Calculated properties

HSE06 hybrid DFT predicts that Ag substituting for In in CoPdAu2In (P3m1) (1 in 6) (remark: doubtful) has a substitution energy E_sub of 1.11 eV.